Simulation summary

Formula	Method	Remark	Result
GaP/Al0.4375Ga0.5625P on GaP(110)	HSE06 with spin–orbit coupling	-	CBO (Al<sub>0.4375</sub>Ga<sub>0.5625</sub>P relative to GaP) -0.268 eV; VBO (GaP relative to Al<sub>0.4375</sub>Ga<sub>0.5625</sub>P) 0.252 eV; calculated band gap E<sub>g</sub> of GaP 2.218 eV; calculated band gap E<sub>g</sub> of Al<sub>0.4375</sub>Ga<sub>0.5625</sub>P 2.202 eV
Si0.4375Ge0.5625/Si0.8125Ge0.125Sn0.0625 on Si0.75Ge0.25(001)	HSE06 with spin–orbit coupling	-	CBO (Si<sub>0.8125</sub>Ge<sub>0.125</sub>Sn<sub>0.0625</sub> relative to Si<sub>0.4375</sub>Ge<sub>0.5625</sub>) -0.175 eV; VBO (Si<sub>0.4375</sub>Ge<sub>0.5625</sub> relative to Si<sub>0.8125</sub>Ge<sub>0.125</sub>Sn<sub>0.0625</sub>) 0.203 eV; calculated band gap E<sub>g</sub> of Si<sub>0.4375</sub>Ge<sub>0.5625</sub> 0.854 eV; calculated band gap E<sub>g</sub> of Si<sub>0.8125</sub>Ge<sub>0.125</sub>Sn<sub>0.0625</sub> 0.883 eV
calcium titanate/Pb0.5Sr0.5TiO3 heterostructure grown on Pb0.5Sr0.5TiO3(001)	a dielectric-dependent hybrid with spin–orbit coupling	this method failed a lab check: barrier for electrons	CBO (Pb0.5Sr0.5TiO3 relative to CaTiO3) -0.223 eV
Ca0.5Pb0.5HfO3/LaScO3 on Ca0.5Pb0.5HfO3(001)	a dielectric-dependent hybrid with spin–orbit coupling	this method failed a lab check: barrier for electrons	CBO (LaScO<sub>3</sub> relative to Ca<sub>0.5</sub>Pb<sub>0.5</sub>HfO<sub>3</sub>) 0.758 eV
ZnS0.0625Te0.9375/Zn0.0625Cd0.9375Se on ZnS0.0625Te0.9375(001)	HSE06 with spin–orbit coupling	-	CBO (Zn<sub>0.0625</sub>Cd<sub>0.9375</sub>Se relative to ZnS<sub>0.0625</sub>Te<sub>0.9375</sub>) -1.286 eV; VBO (ZnS<sub>0.0625</sub>Te<sub>0.9375</sub> relative to Zn<sub>0.0625</sub>Cd<sub>0.9375</sub>Se) 0.750 eV; calculated band gap E<sub>g</sub> of ZnS<sub>0.0625</sub>Te<sub>0.9375</sub> 1.942 eV; calculated band gap E<sub>g</sub> of Zn<sub>0.0625</sub>Cd<sub>0.9375</sub>Se 1.406 eV
Ag<sub>0.5</sub>K<sub>0.5</sub>TaO<sub>3</sub>/Ba<sub>0.5</sub>Pb<sub>0.5</sub>Zr<sub>0.5</sub>Ge<sub>0.5</sub>O<sub>3</sub> heterostructure grown on PbSn<sub>0.75</sub>Ti<sub>0.25</sub>O<sub>3</sub>(001)	a dielectric-dependent hybrid with spin–orbit coupling	this method failed a lab check: barrier for electrons	CBO (Ba0.5Pb0.5Zr0.5Ge0.5O3 relative to Ag0.5K0.5TaO3) 1.139 eV
In<sub>0.125</sub>Al<sub>0.8125</sub>Ga<sub>0.0625</sub>N/gallium nitride heterostructure grown on GaN(0001)	HSE06 with spin–orbit coupling	-	CBO (GaN relative to In<sub>0.125</sub>Al<sub>0.8125</sub>Ga<sub>0.0625</sub>N) -0.566 eV; calculated band gap E<sub>g</sub> of In<sub>0.125</sub>Al<sub>0.8125</sub>Ga<sub>0.0625</sub>N 4.217 eV; calculated band gap E<sub>g</sub> of GaN 3.223 eV
Ge<sub>0.5625</sub>Si<sub>0.4375</sub>/germanium heterostructure grown on Ge(001)	HSE06 with spin–orbit coupling	-	CBO (Ge relative to Ge0.5625Si0.4375) 0.274 eV; VBO (Ge0.5625Si0.4375 relative to Ge) -0.258 eV; calculated band gap E<sub>g</sub> of Ge0.5625Si0.4375 0.699 eV; calculated band gap E<sub>g</sub> of Ge 0.716 eV